formula; symmetry; system; theory; remark; result
B in place of one Ti atom 4.0 Å below the Al-terminated Al3Ti(110) surface; -; B relaxes off the site; rev-vdW-DF2; this method missed its lab check on pure metals; energy change on replacing one titanium atom with boron drawn from gaseous BH₃ less 3/2 H₂, the removed atom going to solid titanium 2.04 eV
oxygen vacancy in TaN(001)/amorphous HfO₂/TaN(001) capacitor stack with 4.8 nm⁻² of additional oxygen; -; 4-fold Hf-coordinated site in a-HfO₂, 7.9 Å from the electrode's outermost plane at interface 1, 8.0×10¹³ cm⁻²; DFT-HSE06; "one site in one model; only metastable here"; "stable charge state for EF at the electrode Fermi level 0.00 e; number of electrons transferred from the defect to the electrode (Bader) 0.00; d_min(Hf–Hf) across the vacancy 3.18 angstrom"
tetragonal lead(II) titanate; No. 99; Fe substitutional on Ti; DFT-r2SCAN; -; "number of unpaired electrons per defect of charge +1 3; number of unpaired electrons per defect of charge -1 5; number of unpaired electrons per defect of charge -2 4; μ_Fe in the PAW sphere at defect charge state q = +1 2.34 μ_B; μ_Fe in the PAW sphere at defect charge state q = -1 4.01 μ_B; μ_Fe in the PAW sphere at defect charge state q = -2 3.72 μ_B"
the gas-phase dissociative electron attachment e⁻ + N2O → N2 + O⁻; -; parent molecule: nitrous oxide; B2GP-PLYP-D3(BJ)//ωB97X-D3(BJ); not checked against measurements; thermochemical threshold Eth(0 K) 0.33 eV
NO-covered Al-terminated θ-CuAl₂(001); -; A = 1.46 nm²; rev-vdW-DF2; lies above a mixture of thinner and denser layers in rev-vdW-DF2; "electron work function at a surface coverage of 2.7 nm⁻² 5.39 eV; average QTAIM (Bader) charge per adsorbate at 2.7 nm⁻² -2.29 e"
amorphous 2:2:1 indium-gallium-zinc oxide; -; In atom (bonded to 4 O at 2.00 to 2.10 Å), undefected host, quenched structure no. 4; LAK on r2SCAN geometries; "such values missed their lab check, which had only other elements; a learned potential made the glass"; C_Q(¹¹⁵In) -327 MHz
Mo-site Cu in free-standing 2H-MoTe₂ single layer; -; -; DFT-HSE06; -; "stable charge state, max. 1 e; most negative thermodynamically stable charge -1 e"
4H-SiC:Sn (P63mc, [Sn] = 3.0×10²¹ cm⁻³, 6.25% of Si sites); -; ordered neutral h-site dopants, 4 C neighbors, undoped-host lattice (r2SCAN), site sym. 3m, w/o SOC; DFT-r2SCAN; "not checked against measurements; another form is close in energy, and other methods may prefer it"; number of free carriers each dopant contributes to the host bands 0.00
ionizing collision of an electron with a free AsH₂Cl molecule producing AsH₂ + Cl⁺ + 2e; -; -; CCSD(T)//ωB97X-D3(BJ); not checked against measurements; thermochemical threshold Eth(0 K) 15.97 eV
gas-phase reaction ZrCl3(NH2) → ZrCl3 + NH2; -; -; CCSD(T)//PBE0-D3(BJ); not checked against measurements; bond dissociation enthalpy (BDE) at 298 K 412.9 kJ mol⁻¹
attack by water, facilitated by aqueous H₂PO₄⁻, that cleaves the Si–N linkage of a Si(NH₂)₂(OH)-NHSiH₃ cluster representing silicon nitride; -; associative attack at 1 molar etchant, with 3 more water molecules included explicitly; PBE0-D3(BJ)/SMD//B3LYP-D4; "this method missed its lab check; the change with temperature is unreliable; probably overstates the barrier, as another protonated group would leave first; ωB97M-V's Si-N barriers are far below those from measured etch rates"; "log10 of the pseudo-first-order Eyring rate constant per bond in s⁻¹ at 80 °C and 1 mol/L etchant 5.5; log10 of the pseudo-first-order Eyring rate constant per bond in s⁻¹ at 160 °C and 1 mol/L etchant 6.7"
single-layer α-In₂Se₃; -; under +2% biaxial strain, homogeneous polarization switching with fixed lattice constants; DFT-PBEsol; not checked against measurements; switching barrier 62.36 meV per 5-atom cell
clean (110) surface of molybdenum; -; reaction MoF6 → MoF4* + F* + F* (in which further bonds part too), A = 1.12 nm², P = 10 Pa; transition-state theory on optB88-vdW//r2SCAN+rVV10; "r2SCAN+rVV10 missed its lab check on sticking probabilities; with estimated vibrations"; log10[k(250 °C)/s⁻¹] for the adsorbed precursor state reacting 11.8
AlMe3 adsorbed on hydroxylated wurtzite ZnO(0001), with 5.6 bridging OH per nm²; -; coverage 0.92 per nm², reacted: split into AlC2H6 (on O) and CH3 (on Zn), 1 Al-C bond opened; HSE06-D3//r2SCAN+rVV10; "not checked against measurements; the slab has an unscreened polarization field; counts from the monomer, though the vapour can be largely dimers; other products may be lower"; reaction energy for chemisorption from the gas, with reaction at the surface (negative = exothermic) -3.47 eV
Ti(N(CH3)2)2N adsorbed on N/Ti-terminated TiN(100); -; -; RPBE//rev-vdW-DF2; the same calculation in rev-vdW-DF2 missed its lab check; formation energy (reference phases: Ti(s), CH₄(g), NH₃(g), H₂(g)) 3.53 eV
hexagonal gallium mononitride; -; missing Ga atom adjacent to an O substitutional on N, charge +1, spin 3/2, about Cs symmetry, nucleus: N with 4 Ga at 1.94 to 1.96 Å, 2.98 Å from the atom with the most spin, mean of 2 alike; r2SCAN on HSE06 geometries; "a state with opposed spins is lower; the ground state is unsure"; "¹⁴N nuclear quadrupole coupling constant 0.17 MHz; Voronoi spin population of the atom 0.051 electrons"
short-circuited CoSi₂/o-Hf₀.₅Zr₀.₅O₂/CoSi₂ heterostructure (polar Pca2_1 phase, Si-terminated electrodes, all layers (001)-oriented); -; film: 12 cation layers of ordered alloy, electrodes: fluorite-type CoSi₂ strained to film, model: abrupt and single-domain, polarization reference: cubic fluorite; r2SCAN+rVV10; "the same calculation in HSE06 missed its lab check; the electrode is strained by up to 5.1%"; "electron injection barrier at the electrode from which the polarization points away 1.55 eV; electron SBH at the interface on the head side of the polarization vector 1.52 eV; hole barrier Φh at the interface with negative bound polarization charge 3.04 eV; EF − EV at the interface that the polarisation points towards 3.07 eV"
clean (110) surface of tungsten; -; "reaction SiMe2(NMe2)2 → C6H17N2Si* + H* (by C-H scission; SiMe2(NMe2)2 = bis(dimethylamino)dimethylsilane), A = 1.13 nm², P = 10 Pa"; transition-state theory on optB88-vdW//r2SCAN+rVV10; "r2SCAN+rVV10 missed its lab check on sticking probabilities; assumes that the H is carried off; with estimated vibrations"; "log10 of the net rate per site in s⁻¹ at 150 °C, ignoring competing reactions 4.3; log10 of the net rate per site in s⁻¹ at 250 °C, ignoring competing reactions 4.3; log10 of the net rate per site in s⁻¹ at 350 °C, ignoring competing reactions 4.2; log10 of the net rate per site in s⁻¹ at 450 °C, ignoring competing reactions 4.1"
hydroxylated monoclinic ZrO2(-111), with 4.5 bridging OH per nm²; -; "surface Zr atom (bonded to 8 O; 1.9 Å below the adsorbate-free surface's top heavy atom) beside reacted B2H6 (rearranged), coverage 0.75 per nm²"; HSE06 ΔSCF on r2SCAN+rVV10 geometries; "its lab check passed, but had no case like this; other products may be lower; less sure for a transition metal in a compound"; Zr 3d5/2 CLS relative to the substrate component 0.23 eV
SiH2(NHtBu)2 adsorbed on a free sheet of graphene; -; molecularly adsorbed at 0.77 per nm²; r2SCAN+rVV10; -; "d_min(H_ads···C_surf), nonbonded 2.64 angstrom; largest adsorption-induced change in Si-N bond length 0.011 angstrom; largest adsorption-induced change in Si-H bond length 0.010 angstrom"
water-induced Si–Si bond scission in the SiHF₂-SiH₃ cluster model of silicon in aqueous solution; -; associative route in pure H₂O, 3 explicit waters in addition to the reactants; ωB97M-V/SMD//B3LYP-D4; this method missed its lab check; "gas-phase electronic energy term in the Gibbs free energy barrier ΔG‡ at 25 °C 110.0 kJ mol⁻¹; continuum solvation component of the Gibbs free energy barrier at 25 °C -68.5 kJ mol⁻¹; zero-point energy contribution to the Gibbs free energy of activation at 25 °C -0.5 kJ mol⁻¹; thermal enthalpy contribution to the Gibbs free energy of activation at 25 °C -1.4 kJ mol⁻¹; −TΔS contribution to ΔG‡ at 25 °C 44.4 kJ mol⁻¹"
peroxide state of self-trapped holes (charge +2) in amorphous Ga-Zn oxide with cation ratio Ga:Zn = 1:2; -; on atoms within a few Å of an O site at the top of the valence band, originally bonded to Zn at 1.89 Å, Zn at 1.94 Å, Zn at 1.96 Å, Zn at 1.97 Å, Fermi level at the conduction band minimum, against the perfect film; DD-PBE0; "a learned potential made the glass; not checked against measurements, and a related check on crystals missed; one site in one model"; ΔEf (charge +2) 5.96 eV
WN (tungsten mononitride); No. 221; Co dissolved, Δμi ≤ 0 and vacancy E_f ≥ 0 as the only bounds on the rich limits, no limits from other compounds; RPBE on r2SCAN geometries; "not checked against measurements; this route is in doubt"; "equilibrium Ea for interstitial diffusion from the ground-state site, W-rich 5.29 eV; equilibrium Ea for interstitial diffusion from the ground-state site, N-rich 5.29 eV"
gaseous MgCl(NEt2); -; name: chloro(diethylamido)magnesium; ωB97M-V without VV10//ωB97X-D3(BJ); -; μ 2.68 D
aqueous cleavage of the Si-Si bond of SiH(OH)-SiH2 in the ring SiH(OH)(SiH2)3 (a cluster model of amorphous silicon) by HF2⁻; -; associative attack at 1 molar etchant, with 3 more water molecules included explicitly; PBE0-D3(BJ)/SMD//B3LYP-D4; "this method missed its lab check; the change with temperature is unreliable"; log10 of the pseudo-first-order Eyring rate constant per bond in s⁻¹ at 80 °C and 1 mol/L etchant 3.8
bare Ru(0001) versus amorphous Si2N2O with 1.7 NH2, 3.4 OH and 3.4 NH per nm²; -; initial uptake of bis(ethylcyclopentadienyl)ruthenium with no inhibitor, precursor partial pressure 10 Pa; transition-state theory on rev-vdW-DF2//r2SCAN+rVV10 (no better than guessing on published processes); "this method missed its lab check on sticking probabilities; first steps on ideal surfaces, not a film's selectivity; one patch of a glass that a learned potential made; the slab has a lower form; this approach missed its lab check on selectivity; uptake on Ru(0001) may be too high; uptake on Si2N2O may be too high"; "decadic logarithm of the uptake rate ratio r(Ru(0001))/r(Si₂N₂O) at 150 °C 23.8; decadic logarithm of the uptake rate ratio r(Ru(0001))/r(Si₂N₂O) at 250 °C 19.1; decadic logarithm of the uptake rate ratio r(Ru(0001))/r(Si₂N₂O) at 350 °C 16.1"
a Ga vacancy with added 2 H near the interface of amorphous SiO2 on amorphous InGaZnO4; -; 2.6 Å into the amorphous InGaZnO4 from interface 1; DFT-HSE06; "one site in one model; the glass itself may hold the carrier; includes a wider rearrangement of the stack; an unsure charge correction; this method missed its lab check"; (+4/+1) charge transition level above the a-InGaZnO₄ VBM 0.74 eV
gas-phase reaction Ge(OEt)4 + NH3 → Ge(NH2)(OEt)3 + EtOH; -; -; transition-state theory on ωB97M(2)//PBE0-D3(BJ); "not checked against measurements; the barrier from the reactants' complex may be much higher"; "log10 of the rate per molecule in s⁻¹ at a co-reactant partial pressure of 100 Pa and 200 °C -6.8; log10 of the rate per molecule in s⁻¹ at a co-reactant partial pressure of 100 Pa and 300 °C -5.2; log10 of the rate per molecule in s⁻¹ at a co-reactant partial pressure of 100 Pa and 400 °C -4.1"
gaseous Nb(NtBu)(NEt2)2; -; name: (tert-butylimido)bis(diethylamido)niobium; ωB97M-V//ωB97X-D3(BJ); -; "contribution of niobium 4d atomic orbitals to the molecular orbital holding the excess electron in the relaxed anion 64 %; contribution of niobium 5s atomic orbitals to the molecular orbital holding the excess electron in the relaxed anion 32 %; RMS radius of the excess-electron orbital in the relaxed anion 1.9 angstrom"
gas-phase reaction Al(CH3CH(CH2)CH3)2(CH3O) → Al(CH3CH(CH2)CH3)(CH3O) + CH3CH(CH2)CH3; -; -; r2SCAN-D4//PBE0-D3(BJ); not checked against measurements; reaction enthalpy at 298 K 297.0 kJ mol⁻¹
amorphous 10:1:1 indium-gallium-zinc oxide; -; "In atom (neighbours O at 2.08, 2.15, 2.16 and 2.18 Å; nearest metal In at 2.99 Å; 2.9 Å from the defect) with the most spin in its sphere at an O vacancy holding one H (charge 0; as H on metal; the missing O was bonded to 4 In; nearest metals In at 1.9 Å, In at 2.3 Å, Zn at 2.6 Å, In at 2.8 Å and In at 2.9 Å)"; HSE06 on r2SCAN geometries; "not checked against measurements; a learned potential made the glass; it may ionize in a larger cell; this method's Ga and In couplings were 30 to 70% too small in two measured radicals; the isotropic part lacks core polarization; this form is never the stable one in HSE06"; "¹¹⁵In Fermi contact hyperfine coupling 2946 MHz; smallest-magnitude principal value of the ¹¹⁵In hyperfine tensor 2858 MHz; intermediate-magnitude principal value of the ¹¹⁵In hyperfine tensor 2862 MHz; principal value of A(¹¹⁵In) with the largest magnitude 3117 MHz"
amorphous 2:3:1 indium-gallium-zinc oxide; -; "Ga atom (with a share of the trapped electrons; neighbours O at 1.87, 1.88 and 1.99 Å; nearest metal Ga at 2.65 Å; 2.61 Å from the defect) at an O vacancy holding one H (charge -1; as H on metal; the missing O was bonded to 1 In and 2 Ga; nearest metals Ga at 2.0 Å, In at 2.1 Å, Ga at 2.2 Å, Ga at 2.6 Å and Ga at 3.4 Å)"; LAK ΔSCF on r2SCAN geometries; "not checked against measurements; a learned potential made the glass; it may ionize in a larger cell; metals trap two of the electrons, and in HSE06 such forms are almost never as stable as charge +1; without the cell's charged background, about 0.2 eV higher per unit of positive charge"; Ga 2p BE shift vs. mean Ga BE of the defect-free film -0.97 eV